Formula  Symmetry  Case  Functional  Remark  Result
hexagonal Si$_{3}$C (11-20)  P-6m2, #187  6.8 Å film  r2SCAN  -  average nearest-neighbour interatomic distance 2.020 Å; slab thickness d between the centres of the outermost atoms 6.603 Å; minimum nearest-neighbour distance 1.371 Å
rhombohedral indium gallium aluminum nitride In$_{3}$GaAl$_{3}$N$_{7}$  R3m, #160  neutral In vacancy (site 2 of 3), 42-atom cell  PBEsol  doubtful: the moment doesn't fit the electron count, so bands are partly filled on this k-mesh  total magnetization of the cell 2.75 μ_B; largest local spin magnetic moment μ$_{spin}$ 0.571 μ_B